DFT results

Calculations on neutral silver on the lithium site (Ag(Li)) (next to 4 Al and 4 Li) in Li₂AgAl in F4̄3m, cubic (32-atom cell) with SCAN yield a density of states within about 0.4 eV of the Fermi level of 0.310 states/eV per atom. Calculations on a neutral hafnium vacancy (V(Hf)) (next to 3 Se and 3 Te) in Hf₂SSe₂Te in P3m1, trigonal (24-atom cell) with r2SCAN+D3(BJ) (remark: doubtful) yield a density of states within about 0.4 eV of the Fermi level of 0.166 states/eV per atom. With r2SCAN, we obtain for a neutral copper vacancy (V(Cu)) (site 1 of 4) in TiCu₆Al in Pmm2, orthorhombic (32-atom cell) a density of states within about 0.4 eV of the Fermi level of 0.440 states/eV per atom. Calculations on a niobium dopant on a hafnium site (Nb(Hf)) (site 1 of 2) in Ni3Ti-type HfPt₃ (1 in 8) with r2SCAN yield a density of states within about 0.4 eV of the Fermi level of 0.247 states/eV per atom. Calculations on a neutral zirconium vacancy (V(Zr)) in zirconium nitride in P6₃/mmc, hexagonal (36-atom cell) with PBEsol yield a density of states within about 0.4 eV of the Fermi level of 0.274 states/eV per atom. Calculations on a neutral hafnium vacancy (V(Hf)) in HfNbCN in P4/mmm, tetragonal (under +1.5% of biaxial strain in the (001) plane (on the ordered crystal's own axes), 32-atom cell) with AM05 yield a density of states within about 0.4 eV of the Fermi level of 0.337 states/eV per atom. Calculations on a neutral H interstitial in TiS2 in P-3m1 (27-atom cell) with GFN1-xTB (tight binding) (remark: doubtful: it relaxed to a cell whose proportions differ from the given one's by over 8%) yield a density of states within about 0.4 eV of the Fermi level of 0.556 states/eV per atom. With PBE, we obtain for a carbon dopant on a nitrogen site (C(N)) in δ-titanium nitride (1 in 16) a density of states within about 0.4 eV of the Fermi level of 0.395 states/eV per atom. Calculations on a fluorine dopant on an oxygen site (F(O)) in rutile iridium oxide (1 in 16) with r2SCAN yield a density of states within about 0.4 eV of the Fermi level of 0.463 states/eV per atom. With PBEsol, we obtain for HfMoCN in P3m1, trigonal a density of states within about 0.4 eV of the Fermi level of 0.361 states/eV per atom. With PBE+D3(BJ), we obtain for PtSTe in P3̄m1, trigonal a density of states within about 0.4 eV of the Fermi level of 0.420 states/eV per atom. Calculations on W₅Ge₄Si₆ in P1, triclinic with PBE yield a density of states within about 0.4 eV of the Fermi level of 0.185 states/eV per atom. With PBEsol, we obtain for ZrAl3-type Pd₃Tl (remark: doubtful) a density of states within about 0.4 eV of the Fermi level of 0.438 states/eV per atom. Calculations on a sulfur dopant on an arsenic site (S(As)) in Ga₂NAs in R3m, rhombohedral (1 in 7) with PBEsol yield a density of states within about 0.4 eV of the Fermi level of 0.116 states/eV per atom. With PBE, we obtain for a neutral indium vacancy (V(In)) (11-fold site) in Ni₂In₃ in P3̄m1, trigonal (30-atom cell) a density of states within about 0.4 eV of the Fermi level of 0.419 states/eV per atom. With PBE, we obtain for a sulfur dopant on a nitrogen site (S(N)) in rock salt hafnium nitride in Fm3̄m, cubic (1 in 16) a density of states within about 0.4 eV of the Fermi level of 0.308 states/eV per atom. Calculations on neutral hydrogen in an interstitial position (Hᵢ) in MoIr in R3̄m, rhombohedral (32-atom cell) with PBE+rVV10L yield a density of states within about 0.4 eV of the Fermi level of 0.805 states/eV per atom. With r2SCAN, we obtain for Sr₄Al₃InSn₄ in P3m1, trigonal a density of states within about 0.4 eV of the Fermi level of 0.205 states/eV per atom and an energy of mixing from SrInSn and SrAlSn in the P63/mmc structure of 6.798 meV/atom. Calculations on a nitrogen dopant on a carbon site (N(C)) in ZrTaC₂ in R3̄m, rhombohedral (1 in 14) with RPBE yield a density of states within about 0.4 eV of the Fermi level of 0.276 states/eV per atom. With PBEsol, we obtain for MnP-type PtGe in Pnma a density of states within about 0.4 eV of the Fermi level of 0.273 states/eV per atom. With r2SCAN, we obtain for HfZrTi₂Si₈ in C2, monoclinic a density of states within about 0.4 eV of the Fermi level of 0.247 states/eV per atom. Calculations on a neutral Si vacancy (site 2 of 2) in NbSiC2 in P3m1 (32-atom cell) with PBE yield a density of states within about 0.4 eV of the Fermi level of 0.326 states/eV per atom. Calculations on a neutral tungsten self-interstitial (Wᵢ) in NbWS₄ in P6̄m2, hexagonal (24-atom cell) with PBE+D3(BJ) (remark: doubtful: the average over energy may be far from the value at the Fermi level itself, and can even change the other way) yield a density of states within about 0.4 eV of the Fermi level of 0.314 states/eV per atom. With PBEsol, we obtain for a palladium dopant on a nickel site (Pd(Ni)) (next to 8 Al) in MnNi₃Al₂ in P4/mmm, tetragonal (1 in 12) a density of states within about 0.4 eV of the Fermi level of 0.559 states/eV per atom, a spin polarisation near the Fermi level of -18.57 %, a net spin moment of the cell of 16.89 μB and a largest spin moment on one atom of 3.333 μB. With optB88-vdW, we obtain for TaNb₂CN₂ in Imm2, orthorhombic (under +1.5% of biaxial strain in the (001) plane (on the ordered crystal's own axes)) a density of states within about 0.4 eV of the Fermi level of 0.369 states/eV per atom. Calculations on Ta₃Al₅ in P4/mmm, tetragonal with PBEsol yield a density of states within about 0.4 eV of the Fermi level of 0.441 states/eV per atom. With PBE, we obtain for a silver dopant on a zinc site (Ag(Zn)) (next to 12 Zn) in MoZn₇ in Fm3̄m, cubic (1 in 28) a density of states within about 0.4 eV of the Fermi level of 0.259 states/eV per atom. Calculations on a phosphorus dopant on a carbon site (P(C)) in Ti₅C₂N₃ in C2/m, monoclinic (1 in 6) with r2SCAN+D3(BJ)-ATM yield a density of states within about 0.4 eV of the Fermi level of 0.338 states/eV per atom. Calculations on an iron dopant on a cobalt site (Fe(Co)) (site 3 of 3) in MnCo₄Ni₃ in P4̄m2, tetragonal (25% Fe) with vdW-DF-C09 yield a density of states within about 0.4 eV of the Fermi level of 1.281 states/eV per atom, a spin polarisation near the Fermi level of -9.72 %, a net spin moment of the cell of 11.01 μB and a largest spin moment on one atom of 2.578 μB. With PBE, we obtain for Au₁₀SbAs in R32, rhombohedral a density of states within about 0.4 eV of the Fermi level of 0.329 states/eV per atom. Calculations on Zn substituting for Au in A15 Ta3Au in Pm-3n (25% Zn) with PBE yield a density of states within about 0.4 eV of the Fermi level of 0.844 states/eV per atom. With r2SCAN, we obtain for an arsenic dopant on a tellurium site (As(Te)) (site 1 of 3) in a sheet of Hf₂ZrSe₃Te₃ (11.1% As) a density of states within about 0.4 eV of the Fermi level of 0.129 states/eV per atom.